| Formula | Space group | Case | Method | Remark | Result |
|---|---|---|---|---|---|
| Pb2CdH6 | No. 139 | - | DFT-LDA | - | heat of formation 0.31 eV per atom |
| Hf2Ta3As4 | No. 8 | - | r2SCAN-L | - | calculated Eg 0.00 eV |
| MnCr2GeS6 | R3 | R3 order with 38% unlike pairs | r2SCAN-L | doubtful: it includes the strain energy of another functional's geometry | heat of formation -0.69 eV per atom |
| YNb2Al4 | No. 139 | - | r²SCAN | - | bulk elastic modulus 120 GPa |